CdRh2Sn [Fm-3m, No. 225] by DFT (PBE) (remark: doubtful: it includes the strain energy of another functional's geometry) => energy of formation -0.20 eV/atom
ordered HgSe0.5Te0.5 [P3m1, No. 156], neutral mercury-on-tellurium antisite, 36-atom cell, from the pure elements by DFT (PBEsol) => defect formation energy 1.34 eV
CeZrO2S2 [R3m], sheet, 1 layer by PBE+D3(BJ) (remark: doubtful) => ionization energy 6.88 eV
ordered Si0.125Ge0.875 [P-42m, No. 111], neutral vacancy on the germanium sublattice (site 1 of 3), under -1.5% of biaxial strain in the (001) plane, 32-atom cell, Ge-rich by r2SCAN meta-GGA (remark: doubtful: it includes the strain energy of another functional's geometry) => defect formation energy 3.34 eV
As2Ga3Sb [P3m1, No. 156], (11-20) face, 6.3 Å film by PET-OMat-S+D3(BJ) (machine-learned potential) => surface energy 0.73 J/m2
MgTe3Zn2 [P3m1, No. 156], (11-20) face, 4.4 Å film by r2SCAN+rVV10 => ionization energy 5.81 eV
AsNa2O6Ta [R-3, No. 148] by r2SCAN meta-GGA => volume 10.5 Å³/atom
Al4As3B4N4P [P-6m2, No. 187] by PBE+D3(BJ) => volume 14.7 Å³/atom
PbGeSe2 [I41/amd] by r2SCAN meta-GGA (remark: doubtful: it includes the strain energy of another functional's geometry) => energy of mixing from PbSe and GeSe in the I4/mmm structure 53.63 meV/atom
CHfN3Zr3 [I4mm, No. 107], oxygen replacing nitrogen (next to 1 Hf and 5 Zr), 16.7% O by r2SCAN meta-GGA => density of states within about 0.4 eV of the Fermi level 0.266 states/eV per atom
MgO (magnesium monoxide), (001) face, 10.4 Å film by HSE06@PBE => calculated smallest direct gap 5.239 eV; vs experiment: bulk MgO (Fm-3m): band gap 7.6 eV
TaN (tantalum(III) nitride), film, in (10-10) orientation,, about 8 Å thick by DFT (PBE) => work function 3.89 eV
InP (indium monophosphide), (110) face, 12.6 Å film by RPBE+D3(BJ) => calculated smallest direct gap 1.094 eV; vs experiment: bulk InP (F-43m): band gap 1.35 eV (300 K)
CuPt, film, in (11-20) orientation,, about 10 Å thick ({110} on the underlying cubic axes), with Co for the outermost Cu by r2SCAN meta-GGA => calculated band gap 0.00 eV
ZnAl2O4 spinel [Fd-3m], Ge substituting for Al, 1 in 8 by r2SCAN meta-GGA => lattice constant a 8.156 Å, mean distance from the doped site to its 6 nearest neighbours 2.047 Å, change in volume per atom 2.825 %
InS3Sb3Te3, nanosheet by HSE06@PBE => calculated band gap 1.06 eV